Simulation summary

| crystal | symmetry | system | theory | remark | result |
|---|---|---|---|---|---|
| Pt2Si | I4/mmm | Rh substituting for Si, 1 in 8 | hybrid DFT (HSE06) | doubtful: it includes the strain energy of another functional's geometry | substitution energy 4.06 eV |
| Ta2WMoSe8 | P-6m2 | - | hybrid DFT (HSE06) | - | DOS near EF (about ±0.4 eV) 0.298 states/eV per atom |
| CoF6Os | R-3, no. 148 | Zn atom occupying a Co lattice site, 1/4 substitution | PBEsol+U | - | net spin magnetization integrated over the cell 17 Bohr magnetons; largest local spin magnetic moment μ_spin 2.802 Bohr magnetons |
| PPt3Sr4 | Pmm2, no. 25 | La atom occupying a Sr lattice site (next to 4 P and 3 Pt), 1/16 substitution | DFT (PBEsol) | - | substitution energy -0.48 eV |
| B2 MoW | Pm-3m, no. 221 | Ta atom occupying a W lattice site, 1/16 substitution | DFT (r2SCAN) | - | substitution energy -0.70 eV |
| Ca2RhZn3 | P63/mmc, no. 194 | (10-10) surface plane, 9.2 Å thick | DFT (LDA) | - | DOS near EF (about ±0.2 eV) 0.533 states/eV per atom |
| Cd2S2Te3Zn3 | Cm, no. 8 | In atom occupying a Cd lattice site (next to 4 Te), 1/6 substitution | DFT (LDA) | doubtful: it includes the strain energy of another functional's geometry | substitution energy 0.75 eV |
| Sr3Pd | Cmcm | neutral O interstitial, 24-atom cell | MGGAC | - | DOS near EF (about ±0.4 eV) 0.648 states/eV per atom |
| vanadium dioxide | I4/m, no. 87 | (100) surface plane, 5.0 Å thick | DFT (PBEsol) | - | surface formation energy 0.55 J/m² |
| Bi3InSb2Te9 | - | neutral vacant Te site (site 7 of 9) in a sheet, pure-element reservoirs, 30-atom supercell | DFT (PBEsol) | - | E_form 1.19 eV |
| V2FePt3 | Cmmm | (010) surface, 5.7 Å film | hybrid DFT (HSE06) | not the ground state | DOS near EF (about ±0.2 eV) 0.399 states/eV per atom; spin polarization near the Fermi level -2.26 %; largest local spin magnetic moment μ_spin 3.428 Bohr magnetons |
| GaInN2Sc4 | P-6m2, no. 187 | - | hybrid DFT (HSE06) | - | theoretical bandgap 0.00 eV |